We ran PBEsol on CoNdO3 in Pm-3m, no. 221 and found that its density is 8.147 g/cm³, its mean distance to the nearest neighbour is 2.010 Å, its lattice constant a is 3.713 Å and its mean distance from the Co site to its 6 nearest neighbours is 1.857 Å. As measured, it has a = 3.777 Å (perovskite). As measured, CoNdO3 (perovskite, Pnma) has a density of 7.738 g/cm³ (from unit-cell volume).
When ordered Na0.5Li0.5O2 in P2/m, no. 10 is calculated with PBEsol (remark: doubtful: the average over energy may be far from the value at the Fermi level itself, and can even change the other way), the density of states within about 0.2 eV of the Fermi level is 0.905 states/eV per atom.
When Zn2GeSiN4 in P2_1, no. 4 (-3% (001) biaxial strain) is calculated with MACE-MPA-0 (machine-learned potential), the energy relative to the unstrained cell is 21.66 meV/atom and the mean in-plane stress, positive in tension is -10.32 GPa.
When Cd4Se2STe in Pmm2, no. 25 (under uniaxial strain of -1.5% in the [100] direction) is calculated with r2SCAN, the volume is 29.3 Å³/atom.
When TiSi3O8 in C2/m is calculated with LAK (remark: doubtful), the mean electron mass is 2.73 m_e.
When half-Heusler PdMnSb in F-43m, no. 216 (AFM, alternating (111) planes) is calculated with AM05, the net moment is 0.00 μB/atom. When PdMnSb (C1b, F-43m) is measured, the saturation moment per atom is 1.32 μB.
When a two-dimensional structure of ordered MoSe1.75S0.25 (ε_biax = -1% in plane) is calculated with PBEsol (remark: doubtful), the electron affinity is 3.71 eV.
When Au6Cs4S5 in P31m, no. 157 (+4.5% (0001) biaxial strain) is calculated with PBEsol+D3(BJ) (remark: doubtful: it relaxed to a cell whose proportions differ from the given one's by over 8%), the hole mass (harmonic mean over directions) is 1.256 m_e, the energy relative to the unstrained cell is 12.99 meV/atom and the mean in-plane stress, positive in tension is 1.633 GPa.
We ran PBE on Pb3CoLa3Dy2 in P6_3/mcm, no. 193 and found that its volume is 30.0 Å³/atom.
When FeCu2GeS4 in I-42m, no. 121 (under uniaxial strain of +1.6% in the [001] direction) is calculated with PBE (remark: not the ground state), the calculated band gap is 0.00 eV.
We ran PBE on Ta4VC5 in R-3m and found that its density of states within about 0.2 eV of the Fermi level is 0.397 states/eV per atom.
We ran GFN1-xTB (tight binding) on InGa2N3 in I-4m2 (+2% biaxial strain in the (001) plane, other dimensions held) (remark: without LO-TO splitting) and found that its top optical phonon is 448 cm-1.